DFT results

formula & symmetry & system & functional & remark & result \\
\hline
Y2HfGeO7 & Cm & at 10 GPa & DFT-r2SCAN & doubtful & hole effective mass (harmonic mean over directions) 4.965 m0 \\
HgZn3S2Se2 & Amm2 & +2% biaxial strain in the (010) plane, other dimensions held & WC & - & hole effective mass (harmonic mean over directions) 0.191 m0; strain-induced change in total energy 7.907 meV/atom; average in-plane stress (σ$_{xx}$ + σ$_{yy}$)/2 (tensile > 0) 2.677 GPa \\
monoclinic BiSeS & No. 12 & - & optB88-vdW & - & hole effective mass (harmonic mean over directions) 0.450 m0 \\
cubic TlO$_4$Cl & No. 216 & biaxially strained by +3% in the (001) plane & GLLB-SC & doubtful & hole effective mass (harmonic mean over directions) 4.646 m0 \\
orthorhombic Al$_2$InSc$_2$N$_5$ & No. 71 & uniaxial [100] strain of +1.5% & DFT-r2SCAN & - & hole effective mass (harmonic mean over directions) 0.584 m0; strain-induced change in total energy 2.883 meV/atom; stress along the uniaxial loading direction (positive for tension) 6.004 GPa \\
WSSe & Cm & -1.6% biaxial strain in the (100) plane & DFT (LDA) & - & hole effective mass (harmonic mean over directions) 0.828 m0 \\
ordered K$_{0.5}$Li$_{0.5}$HS & P-4m2 & external pressure of 12 GPa & DFT-r2SCAN & - & hole effective mass (harmonic mean over directions) 1.101 m0 \\
tetragonal ordered Hf$_{0.5}$Zr$_{0.5}$O$_2$ & No. 115 & uniaxial [110] strain of +0.8% & WC & doubtful & hole effective mass (harmonic mean over directions) 1.539 m0 \\
orthorhombic ordered Ge$_{0.5}$Si$_{0.5}$O$_2$ & No. 18 & - & PBEsol+D3 & - & hole effective mass (harmonic mean over directions) 0.983 m0 \\
CsRbSbTlCl6 & F-43m & - & rev-vdW-DF2 & - & hole effective mass (harmonic mean over directions) 0.149 m0 \\
orthorhombic SnGe$_2$SiO$_8$ & No. 71 & uniaxial [001] strain of +4.5% & DFT-PBEsol & - & hole effective mass (harmonic mean over directions) 1.462 m0; strain-induced change in total energy 19.95 meV/atom; stress along the uniaxial loading direction (positive for tension) 14.06 GPa \\
tetragonal WSnO$_5$ & No. 107 & - & SCAN & doubtful & hole effective mass (harmonic mean over directions) 1.495 m0 \\